Simulation summary

[HSE06] double perovskite MnNiDy2O6 (remark: 4f levels left out): calculated electronic band gap = 3.07 eV
[HSE06] VSbS3 (space group Pnma): calculated electronic band gap = 1.28 eV
[HSE06] Co(NH3)3(CN)3 (space group R-3): calculated electronic band gap = 5.96 eV
[HSE06] WAgSr2O6 (space group C2/m): calculated electronic band gap = 1.89 eV
[HSE06] AuNa2As (space group Cmcm): calculated electronic band gap = 0.79 eV
[HSE06] UAcTlO6 (space group P-31c): calculated electronic band gap = 3.55 eV
[HSE06] SnGa4S7 (space group Pc): calculated electronic band gap = 3.24 eV; vs expt.: band gap 3.1 eV (monoclinic)
[r²SCAN] HfSc (space group R-3m): calculated electronic band gap = 0.00 eV
[HSE06] C8H5ClN2O (space group P2_1/c): calculated electronic band gap = 3.21 eV
[r2SCAN+rVV10] Eu8C4N7I9 (space group P3m1): calculated electronic band gap = 0.72 eV
[HSE06] BaGeN2 (space group I-42d): calculated electronic band gap = 3.68 eV
[r²SCAN] Ni4YGe (space group Cmmm): calculated electronic band gap = 0.00 eV